Simulation summary

r2SCAN + spin-orbit coupling gives electrons in orthorhombic perovskite NdO₃Sc a S (600 K, doping 1e+18 cm⁻³) of -752 μV K⁻¹, a S (600 K, doping 1e+19 cm⁻³) of -553 μV K⁻¹, a S (600 K, doping 1e+20 cm⁻³) of -357 μV K⁻¹ and a S (600 K, doping 1e+21 cm⁻³) of -176 μV K⁻¹.